Simulation summary

Al7BN8 [Cm], Mo interstitial defect (Mo_i), alloy with ordered site occupancies / HSE06 / nearest-neighbour Mo–N distance, charge state +5: 1.74 Å / nearest-neighbour Mo–N distance, charge state +4: 1.71 Å / nearest-neighbour Mo–N distance, charge state +3: 1.78 Å / nearest-neighbour Mo–N distance, charge state +2: 1.95 Å / nearest-neighbour Mo–B distance, charge state +1: 1.86 Å / nearest-neighbour Mo–B distance, charge state 0: 1.78 Å